Calculated properties

r2SCAN+rVV10 gives a free-standing (100) film of 6 cation layers cut from antipolar orthorhombic (Pbca) ZrO2 (indexed on a 10.1 × 5.3 × 5.1 Å cell, with 1 × (O replaced by 2 F) on each face per 27 Å² cell) (remark: not checked against measurements) a cation sublattice layer spacing L1–L2 (L1 at the surface, both faces averaged) of 2.341 Å, a cation sublattice layer spacing L2–L3 (L1 at the surface, both faces averaged) of 2.712 Å and a cation sublattice layer spacing L3–L4 (L1 at the surface, both faces averaged) of 2.324 Å.